MoSeS [C2/m], +2% biaxial strain in the (100) plane | SevenNet-0+D3(BJ) (machine-learned potential) | elastic strain energy: 10.19 meV per atom | average in-plane normal stress (+ tensile, − compressive): 4.234 GPa
L10 TiGa [P4/mmm] | rSCAN | calculated band-gap energy: 0.00 eV